Compound, Symmetry, Case, Functional, Remark, Result
B-tantalum(V) oxide, C2/c, "Br atom occupying an O lattice site, site 4e (2 × Ta, mean bond length 1.91 Å)", HSE06, an unsure finite-size correction; the host's gap is unsure; this method missed its lab check, transition level (7+/+) above E_v 1.12 eV; transition level (7+/+) below E_c 3.63 eV
perovskite CaTiO₃ with 1 Ti replaced by In and 1 O by F in a supercell of 8 formula units, -, "lowest-energy configuration found, zero stress, space group P1, pseudocubic axes with a ≤ b ≤ c", LDA, not checked against measurements, unit cell parameter a 3.781 Å; length of lattice vector b 3.796 Å; unit cell parameter c 3.816 Å; V/Z 54.73 Å³; average M–X–M angle between connected octahedra 150.8 deg; largest cell-angle deviation Δθ_max from 90° 1.6 deg
β-Si3N4(0001) with 6.0 NH2 and 6.0 NH per nm², -, "band of the rock of NH2 bonded to Si (3 modes per cell) at the reacting site before the step N-H* + SiPh(OMe)3 → N-SiPh(OMe)2* + MeOH, 1.5 nm² cell", PBEsol, not checked against measurements, absolute IR intensity A per cell (E-field perpendicular to the surface) 1.7 km/mol
clean Ni(111), -, "ordered monolayer of the carboxylic acid C13H26O2 (R-COOH → RCOO* + ½ H2, R = dodecyl), packing density 3.85 molecules/nm², 1 per supercell", BEEF-vdW on rev-vdW-DF2 geometries, this kind of calculation missed its lab check; such changes were mostly too negative, work function change upon coating -1.16 eV
"(NH₂ + H)/Si(100)-(2×1) (one pair per dimer, all NH₂ on one side of the row)", -, "C atom (in C5H2F6O2; bonded to 2 C and O) of reacted hexafluoroacetylacetone (enol) (inserted into a surface Si-Si bond), adsorbed at a surface density of 0.85 × 10¹⁴ per cm²", PBEsol ΔSCF on r2SCAN+rVV10 geometries, "not checked against measurements; other products may be lower; less sure, as electrons probably drifted into a level that the hole pulls down", "C 1s core-level shift (CLS) with respect to the C atom of the free Hhfac molecule that is bonded to O and 2 C and lies 1.31, 1.36 and 1.52 Å from its heavy neighbours -3.21 eV"
interstitial Na in amorphous W₃₆Si₁₄N₅₀, -, "largest-void insertion with ionic relaxation, mean of the per-site values", PBEsol on r2SCAN geometries, the same calculation in r2SCAN missed its lab check; a learned potential made the glass; the glass settled further at some sites; single hops understate the barrier to diffusion, smallest single-jump activation barrier 2.23 eV; solution energy at the transition state of the lowest-barrier hop (bulk Na reference) 1.23 eV
amorphous InGaZnO_x (In/Ga/Zn molar ratio 1/1/2), -, "Zn atom (bonded to 4 O; 3.94 Å from the defect) at an O vacancy (charge 0; the missing O was bonded to 2 In and 1 Ga; nearest metals Ga at 1.5 Å, In at 1.7 Å, In at 2.2 Å, Ga at 3.3 Å and Ga at 3.5 Å)", r²SCAN, not checked against measurements; a learned potential made the glass; with the core hole its sign may differ, "ΔE_B(Zn 1s, initial state) with respect to the pristine-film Zn average 0.06 eV; initial-state Zn 1s core-level binding energy shift relative to the same atom in the defect-free structure 0.06 eV"
monoclinic zirconium oxide, -, "interstitial O, spin magnetic moments of 0 and 1 μB in charge states +2 and +1, respectively", HSE06, a lower electronic state was found; one charge is never the lowest (negative U); such energies were too low in their lab check, "vertical transition energy for radiative electron capture, initial charge state +2 0.38 eV"
the first transition state in the aqueous cleavage of the Si-Si bond of SiH(SiH3)(OH)-SiH3 (a cluster model of silicon) by F⁻ with NH4⁺, -, "3 further explicit waters, etchant at 1 mol/L, its parts already together, associative path; at this point: Si-F forms", ωB97M-V/SMD//B3LYP-D4, -, Si–Si(leaving group) Wiberg bond index 0.95; IAO atomic charge at the Si centre 0.75 e; IAO atomic charge on the departing Si atom 0.35 e; Si-F Wiberg bond order (forming bond) 0.20
clean amorphous InGaZnO₄ surface, -, "band of the Ga-O stretch of O bonded to Al and Ga (mixed with the Al-O stretch of O bonded to Al and Ga; one mode per cell) at the reacting site after the step AlMe2* → AlMe* + Me* (earlier: AlMe3 monomer dissociates at its bond to Me), cell area 1.2 nm²", r2SCAN+rVV10, "one small patch, and a learned potential made the glass; the product may have lower forms", ⟨d⟩ of the stretching bonds 1.790 Å; bond-parallel Cartesian force constant k_∥ between the two bonded atoms 18.6 eV/Å²; fraction of the band's vibrational character from the assigned motion 48 %
clean AlAs(001) c(4×4)β, -, "reaction AsH3(g) → AsH2* + H* (dissociative adsorption) at the two atoms of one dimer (bare As and bare As), middle dimer in the block, 1.28 nm² in-plane cell", r2SCAN+rVV10, other bonds change too, zero-point correction to the reaction energy from the separated reactants to the product 0.03 eV
GaN, P63mc, "ordered alloy with Sc on 1 of 8 Ga sites, wurtzite structure, neutral Ga7ScN8 cell of symmetry P3m1, in tension along [0001], other stresses relaxed", r²SCAN, -, volume strain ε_V in tension at ε = 12.9% 8.7 %; volume strain ε_V in tension at ε = 13.3% 9.1 %; volume strain ε_V in tension at ε = 15% 10.8 %